Q: What does r2SCAN+rVV10 give for SrAl2Cl8 (space group I41/acd)?
A: The energy spacing of the two uppermost valence bands is 0.00 eV.

Task: estimate the r2SCAN result for AgBaSeF (space group P4/nmm, #129).
Answer: energy spacing of the two uppermost valence bands 0.00 eV

Q: What does r2SCAN+rVV10 give for ZrSc2Rb2S6 (space group C2/m, #12)?
A: The energy spacing of the two uppermost valence bands is 0.00 eV.

Q: What does r2SCAN give for Ba2Mg7F18 (space group P-1)?
A: The energy spacing of the two uppermost valence bands is 0.00 eV.

Task: estimate the r2SCAN result for IrScSr3O6 (space group R-3c, #167).
Answer: energy spacing of the two uppermost valence bands 0.10 eV

Q: What does r2SCAN give for LiAlC2N4 (space group Pbcn, #60)?
A: The energy spacing of the two uppermost valence bands is 0.00 eV.

Q: What does r2SCAN+rVV10 give for Ga2AgTe3I (space group Cm, #8)?
A: The energy spacing of the two uppermost valence bands is 0.44 eV.

Task: estimate the r2SCAN+rVV10 result for Ag3LuCl6 (space group R-3, #148).
Answer: energy spacing of the two uppermost valence bands 0.00 eV

Q: What does r2SCAN give for Ba5Y2Al2ZrO13 (space group P63/mmc)?
A: The energy spacing of the two uppermost valence bands is 0.00 eV.

Task: estimate the r2SCAN+rVV10 result for Hg3GeSe2F6 (space group P-3m1).
Answer: energy spacing of the two uppermost valence bands 0.00 eV

Task: estimate the r2SCAN+rVV10 result for C4H8AgNO4S2 (space group P21/c).
Answer: energy spacing of the two uppermost valence bands 0.00 eV

Task: estimate the r2SCAN result for Nb2RaCs2O7 (space group C2/m, #12).
Answer: energy spacing of the two uppermost valence bands 0.00 eV

Task: estimate the r2SCAN+rVV10 result for Al2CaSe4 (space group Cccm, #66).
Answer: energy spacing of the two uppermost valence bands 0.00 eV

Q: What does r2SCAN give for AgB3O5 (space group Pna21, #33)?
A: The energy spacing of the two uppermost valence bands is 0.04 eV.

Q: What does r2SCAN+rVV10 give for Ag2KRb3P2 (space group Pm, #6)?
A: The energy spacing of the two uppermost valence bands is 0.23 eV.

Q: What does r2SCAN give for NbPb2Na3S6 (space group C2/m, #12)?
A: The energy spacing of the two uppermost valence bands is 1.05 eV.

Task: estimate the r2SCAN result for Sn2Sr3Ba (space group Pmc21, #26).
Answer: energy spacing of the two uppermost valence bands 0.02 eV

Q: What does r2SCAN+rVV10 give for AuYTe2 (space group Cm, #8)?
A: The energy spacing of the two uppermost valence bands is 0.04 eV.

Task: estimate the r2SCAN+rVV10 result for Sn2PbI6 (space group R-3m, #166).
Answer: energy spacing of the two uppermost valence bands 0.08 eV

Q: What does r2SCAN give for CaSiF6 (space group R-3)?
A: The energy spacing of the two uppermost valence bands is 0.00 eV.

Task: estimate the r2SCAN+rVV10 result for Ba6As3N (space group R-3, #148).
Answer: energy spacing of the two uppermost valence bands 0.03 eV

Task: estimate the r2SCAN+rVV10 result for NaAg3Br4 (space group I-42m).
Answer: energy spacing of the two uppermost valence bands 0.00 eV

Task: estimate the r2SCAN+rVV10 result for Al2CuKCl8 (space group R-3, #148).
Answer: energy spacing of the two uppermost valence bands 0.00 eV

Task: estimate the r2SCAN result for SnCdGeO5 (space group C2/c, #15).
Answer: energy spacing of the two uppermost valence bands 0.01 eV